Simulation summary

* dissociative electron capture by gaseous AlH(NCO) to give Al(NCO)⁻ and atomic hydrogen: ωB97M-V//ωB97X-D3(BJ) (remark: not checked against measurements) 0 K thermochemical threshold energy 1.32 eV
* oxygen adatom on oxygen-precovered rhodium (111) (9.9 × 10¹⁴ preadsorbed atoms/cm²), slab area 1.01 × 10⁻¹⁴ cm² per cell: rev-vdW-DF2 (remark: this method missed its lab check on clean surfaces) formation energy ΔE_f with respect to gaseous H₂O and H₂ 1.62 eV, shift in adsorption energy vs. the clean surface (positive if weaker) 1.40 eV
* isolated neutral Ne–Ca atom pair, interaction energy as a fraction of the bare internuclear repulsion, lowest state identified: scalar-relativistic r²SCAN (remark: not checked against measurements) φ(r = 2.6 Å) 0.000189, φ(r = 2.8 Å) 0.000150, φ(r = 3 Å) 0.000117, φ(r = 3.25 Å) 8.18e-05, φ(r = 3.5 Å) 5.23e-05
* a-InGaZnO₄ model prepared by cooling at 3 K/ps, O atom (bonded to 1 In and 2 Ga; 2.68 Å from the defect) at an O vacancy holding one H (charge +1; as H on metal; the missing O was bonded to 1 In, 1 Ga and 2 Zn; nearest metals Zn at 1.7 Å, Zn at 1.8 Å, Ga at 2.1 Å, In at 3.0 Å and Zn at 3.2 Å): HSE06 on r²SCAN geometries (remark: such values missed their lab check; a learned potential made the glass; includes a lasting rearrangement of the glass) C_Q(¹⁷O) 4.14 MHz
* β-Si3N4 [P63/m], As on Si's site, charge +1: r2SCAN meta-GGA radial distance R of the 4 nearest N atoms from As 1.78 Å, stretching force constant between arsenic and each of its 4 nearest nitrogen atoms 18.5 eV/Å²
* Pca2₁ ZrO₂, (111) film, +3% epitaxial strain: r²SCAN+rVV10 mean Z* of Zr 5.37 e, mean Z* of O -2.69 e
* gaseous TiCl2(NH2)2, name: diamidodichlorotitanium: B2GP-PLYP-D3(BJ)//ωB97X-D3(BJ) (remark: not checked against measurements; spin-contaminated) adiabatic ionisation potential (AIP) 9.18 eV
* Zr(N(CH3)2)Cp adsorbed on Si-terminated ZrSi2(021) (axes c < a < b): rev-vdW-DF2 (remark: this method missed its lab check) formation energy relative to Zr(s), CH₄(g), NH₃(g) and H₂(g) 3.93 eV
* the reaction Si2H6* → SiH3SiH2* + H* on Si-terminated PtSi(011) (axes b < a < c): RPBE//rev-vdW-DF2 (remark: not checked against measurements) energy of reaction with all species adsorbed separately -1.36 eV
* ZnO (hexagonal, P63mc) with 6.25% Mo occupancy on the Zn site (2.6×10²¹ cm⁻³), periodic neutral impurities, r2SCAN lattice of the undoped host, spin-orbit coupling neglected: LAK on r²SCAN geometries (remark: not checked against measurements) mean energy of the second-lowest majority-spin Mo d level in the conduction band (above the valence band edge) 3.66 eV, bottom of the second-lowest majority-spin Mo d level in the conduction band (above the valence band edge) 3.17 eV, top of the second-lowest majority-spin Mo d level in the conduction band (above the valence band edge) 4.34 eV, filling of the second-lowest majority-spin Mo d level in the conduction band 1 %, share on Mo of the second-lowest majority-spin Mo d level in the conduction band 56 %
* bare α-Al2O3(0001), surface Al atom (bonded to 3 O, and to Cl of the adsorbate; 0.5 Å above the adsorbate-free surface's top heavy atom) beside the adsorbed product of the step SiMe3Cl → SiMe3* + Cl*, coverage 0.73 per nm²: PBEsol ΔSCF on r²SCAN+rVV10 geometries (remark: its lab check passed, but had no case like this; its calibration, in a metal, may not carry over; the product may have lower forms) Al 2p3/2 BE (vs. E_vac of the adsorbate-free surface, one-point calibration to experiment) 77.80 eV
* amorphous SiO₂ surface with an OH density of 4.1 nm⁻², reaction WF6 → WF5* + F* at a full inhibitor layer of acetic acid (bound by AcOH + OH* → C2H3O2* + H2O; 3.4 per nm²), less one molecule per cell,, A = 1.45 nm², P = 10 Pa: transition-state theory on optB88-vdW//r²SCAN+rVV10 (remark: not checked against measurements; one patch of a glass that a learned potential made; the product can fall back, so it assumes a further step that takes 1 s; the slab has a lower form; with estimated vibrations) log10 of net reaction events per site per second at 250 °C, disregarding competing reactions -12.4, log10 of net reaction events per site per second at 400 °C, disregarding competing reactions -12.8, log10 of net reaction events per site per second at 550 °C, disregarding competing reactions -13.1
* GaN, nickel at an interstitial site (Niᵢ), ground-state configuration in each charge state: r2SCAN meta-GGA (remark: not checked against measurements) V_rel (q = 0) 13.3 Å³, formation energy sensitivity to equibiaxial tensile strain in the (001) plane for the defect with charge 0, ∂E_form/∂ε -258 meV/%, strain derivative of the defect formation energy for uniaxial stress along [100] (tensile strain positive), charge state 0, minimum over defect orientations -102 meV/%, strain derivative of the defect formation energy for uniaxial stress along [100] (tensile strain positive), charge state 0, maximum over defect orientations -58 meV/%
* the gas-phase reaction GaCl2(OSiH3) → GaCl2 + OSiH3: CCSD(T)//PBE0-D3(BJ) (remark: not checked against measurements) reaction enthalpy for bond cleavage at 298 K 442.5 kJ/mol
* clean W(110) surface, reaction Mo(NMe2)4 → Mo(NMe2)3* + NMe2* (Mo(NMe2)4 = tetrakis(dimethylamido)molybdenum) at a full inhibitor layer of bis(dimethylamino)dimethylsilane (bound by SiMe2(NMe2)2 → SiC4H12N* + C2H6N*; 1.3 per nm²), 1.48 nm² of surface per supercell: optB88-vdW//r²SCAN+rVV10 (remark: not checked against measurements; a product has no bond to the surface, and might desorb; the inhibitors move aside, over an unknown barrier) reaction energy to the adsorbed products, relative to the separated reactants 0.72 eV
* gaseous ZnMe(nBu), name: butyl(methyl)zinc: ωB97M-V without VV10//ωB97X-D3(BJ) dipole moment 0.23 D
* amorphous InGaZnO_x (In/Ga/Zn molar ratio 2/1/2), O atom (bonded to 3 In and 1 Zn; 2.65 Å from the defect) at an O vacancy holding two H (charge +2; as one H on metal and a hydroxyl; the missing O was bonded to 3 In and 1 Ga; nearest metals Ga at 1.8 Å, In at 2.3 Å, In at 2.5 Å, In at 2.5 Å and Ga at 3.6 Å): r2SCAN meta-GGA (remark: not checked against measurements; a learned potential made the glass; without the cell's charged background, about 0.2 eV higher per unit of positive charge; with the core hole its sign may differ) initial-state O 1s core-level shift (CLS) from the mean O binding energy in the defect-free film 0.99 eV, defect-induced initial-state shift in the O 1s binding energy of the same atom 0.49 eV
* amorphous MoO3 with 4.1 OH per nm² (a model of molybdenum's native oxide), reaction butanal → C4H7O* + H* (as an enolate), 1.46 nm² cell, gas at 10 Pa: transition-state theory on HSE06-D3(BJ)//r²SCAN+rVV10 (remark: r2SCAN+rVV10 missed its lab check on sticking probabilities; a by-product's leaving isn't counted; one patch of a glass that a learned potential made; the product can fall back, so it assumes a further step that takes 1 s; with estimated vibrations) log10 of net reaction events per site per second at 150 °C, disregarding competing reactions -9.7, log10 of net reaction events per site per second at 250 °C, disregarding competing reactions -10.6, log10 of net reaction events per site per second at 350 °C, disregarding competing reactions -11.2, log10 of net reaction events per site per second at 450 °C, disregarding competing reactions -11.7
* aluminum cluster (n = 2) on a bare WC(0001) substrate with an tungsten-terminated surface, most stable configuration found, no reaction with the surface: GGA-PBEsol (remark: the same calculation in r2SCAN+rVV10 missed its lab check) −E_form per atom of the adsorbed cluster, relative to isolated adatoms (positive = stable) 0.47 eV, E_(N−1) + E_1 − E_N (adsorbed clusters and isolated adatom) 0.95 eV, E/atom above the bulk metal -0.10 eV, mean adsorption energy per atom relative to free atoms (positive = exothermic) 3.91 eV
* the transition state for diffusion of C into the Al/Co-terminated CoAl(110) surface, 1.5 C atoms/nm², between its most stable site up to 2.15 Å deep and that 2.15 to 4.3 Å deep: rev-vdW-DF2 maximum host-atom displacement 0.50 Å, host-lattice distortion energy E_dist 1.77 eV
* fcc Cu(111) / C54 TiSi2(001) junction, lowermost crystal listed first, lattice-matched at 13:4 surface cells with up to 2.4% strain, close-packed rows rotated in plane by 15° from the preceding crystal's, axes a, b, c in order of increasing length: r2SCAN meta-GGA (remark: an idealized interface) net Bader charge per unit area of the lower Cu -2.0 e/nm², net Bader charge per area of the upper TiSi₂ 2.0 e/nm²
* gaseous Al(CH3)2F, 10 Pa in N₂ carrier gas at 100 Pa: unimolecular rate theory on r²SCAN-D4//PBE0-D3(BJ) (remark: the same calculation in ωB97M-V missed its lab check on main-group rates) decadic logarithm of the maximum total rate coefficient for single-step unimolecular decomposition in s⁻¹ at 100 °C -27.3, decadic logarithm of the maximum total rate coefficient for single-step unimolecular decomposition in s⁻¹ at 200 °C -17.7, decadic logarithm of the maximum total rate coefficient for single-step unimolecular decomposition in s⁻¹ at 300 °C -11.5, decadic logarithm of the maximum total rate coefficient for single-step unimolecular decomposition in s⁻¹ at 400 °C -7.1, temperature at which the maximum estimate of the total one-step unimolecular dissociation rate reaches 0.01 s⁻¹ 580 °C
* 2H-WSe2 [P63/mmc], Hf on W's site: r²SCAN+rVV10 with HSE06 band edges ZPL energy for hole capture by the -2 charge state 0.78 eV, relaxation energy for hole capture in charge state -2 0.01 eV, PL FWHM (300 K, hole capture, initial charge -2) 0.06 eV
* intermediate species in Ta–O bond rupture via HCl attack on TaO(OH)₂-OTaO(OH)₂ (a molecular model of Ta₂O₅) in aqueous medium, 3 further explicit waters, etchant at 1 mol/L, its parts already together, a path on which the metal first binds the new group; at this point: with the bond whole and a new group other than water on the metal: B3LYP-D4/C-PCM interatomic distance r(Ta-O) for the bond to the departing group 2.131 Å, Ta-Cl bond length (entering group) 2.495 Å, angle between the newly formed bond and the leaving-group bond 80 deg